First-principles data

According to r2SCAN meta-GGA, GaAsO<sub>4</sub>·H<sub>2</sub>O [C2/c, No. 15] has a volume of 10.1 Å³ per atom.